PBE run on Ca2Fe3Ge2 (space group Pmma, #51) finished: net spin moment = 0.7 μB per atom
rev-vdW-DF2 run on Mg3GeO4 (space group Cm, #8), +3% (010) biaxial strain finished: average volume per atom = 11 Å³/atom
PBE+D3(BJ) run on AlTaCl8 (space group P2, #3) finished: average volume per atom = 28 Å³/atom
r²SCAN+rVV10 run on HfWN (space group Cm, #8), shear strain of +1.12% between the [100] and [001] directions finished: D(E) averaged from about 0.2 eV below to about 0.2 eV above EF = 0.304 states/eV per atom
PBEsol run on ordered Cd0.5Zn0.5Se0.5Te0.25S0.25 (space group P31m, #157) finished: theoretical density = 5.471 g cm⁻³, average nearest-neighbor distance = 2.481 Å, a = 7.180 Å, c-axis lattice parameter = 13.73 Å
PBE run on BiTaTe4 (space group R-3m, #166) finished: average volume per atom = 33 Å³/atom
PBEsol run on ZrTiNbN3 (space group I4mm, #107), +1% (001) biaxial strain finished: D(E) averaged from about 0.2 eV below to about 0.2 eV above EF = 0.447 states/eV per atom
PBE run on ordered CdS0.2Se0.4Te0.4 (space group R3m, #160), +1% [0001] uniaxial strain, lateral dimensions fixed finished: strain energy = 0.460 meV per atom, uniaxial stress σ (positive in tension) = 0.690 GPa
MACE-MPA-0 (machine-learned potential) run on Zr2AsO (space group R-3m, #166), P = 7.5 GPa finished: average volume per atom = 16 Å³/atom
WC run on ordered W0.5Mo0.5O3 (space group P2_1/m, #11), +3% (001) biaxial strain finished: electron band mass = 0.80 mₑ
EAM (force field) run on Fe2PtCo (space group Pmmm, #47) finished: bulk modulus = 170 GPa
MEAM (force field) run on CoPd (space group Fd-3m) finished: ΔE relative to the R-3m configuration = 8.130 meV per atom
PBEsol run on Zr2InN MAX phase finished: D(E) averaged from about 0.2 eV below to about 0.2 eV above EF = 0.395 states/eV per atom
PET-OMat-S (machine-learned potential) run on Ga5NP3As (space group Cm, #8) finished: average volume per atom = 19 Å³/atom
PBEsol run on ZnGa6SiN8 (space group Pm, #6) finished: d_min(N–first shell) = 1.719 Å, longest N bond length in the first coordination shell = 2.103 Å
PBEsol run on geikielite (magnesium titanate) (space group R-3, #148) (remark: doubtful) finished: electron band mass = 3.35 mₑ